DFT results

With ωB97M-V/SMD//B3LYP-D4, we obtain for aqueous Ga–P hydrolysis (cluster: Ga(OH)2(H2O)-PH2, model for: GaP, reagent: H2O, assisting species: NH3) (1 M etchant, +3 explicit H2O, hydrolytic cleavage) (remark: this method missed its lab check; the metal has fewer neighbors than in many solids, so may react far more easily than its film; the metal may hold too few waters; ωB97M-V's barriers on metals are below measured ones) an overall free-energy barrier ΔG‡ (25 °C, largest climb from the reactants or any earlier minimum) of 79.5 kJ mol⁻¹ and a decadic logarithm of the Eyring–Polanyi rate per bond in s⁻¹ at 25 °C with etchant at 1 mol dm⁻³ of -1.1. With LC-ωPBE-D3(BJ)/SMD//B3LYP-D4, we obtain for Ge–Ge bond oxidation in GeH2(OH)-GeH3 (a germanium cluster model) by H2O2 in aqueous solution (+3 explicit H2O, 1 M etchant, 1-step oxidation, alternative to the lowest route found) (remark: this method missed its lab check; ωB97M-V's barriers for Ge and SiGe are far above those from measured etch rates) an overall free-energy barrier ΔG‡ (25 °C, largest climb from the reactants or any earlier minimum) of 201.6 kJ mol⁻¹. Calculations on acid hydrolysis of the Ta–O bond in the Ta2O5 cluster model TaO(OH)2-OTaO(OH)2 by aqueous H3O⁺ (1 M etchant, +3 explicit H2O, hydrolytic cleavage) with PBE0-D3(BJ)/SMD//B3LYP-D4 (remark: this method missed its lab check; the metal has fewer neighbors than in many solids, so may react far more easily than its film; the metal may hold too few waters; ωB97M-V's barriers on metals are below measured ones; forms with a further bridge, which can be much lower, were left out) yield an overall free-energy barrier ΔG‡ (25 °C, largest climb from the reactants or any earlier minimum) of 71.6 kJ mol⁻¹ and a decadic logarithm of the Eyring–Polanyi rate per bond in s⁻¹ at 25 °C with etchant at 1 mol dm⁻³ of 0.3. With ωB97M-V/SMD//B3LYP-D4, we obtain for aqueous Si–C hydrolysis by H2O in SiC or SiCO modeled as a Si(OH)3-CH2CH2SiH3 cluster (3 further explicit waters, in pure water, an alternative to the lowest path found, dissociative path) (remark: this method missed its lab check) an overall free-energy barrier ΔG‡ (25 °C, largest climb from the reactants or any earlier minimum) of 211.4 kJ mol⁻¹.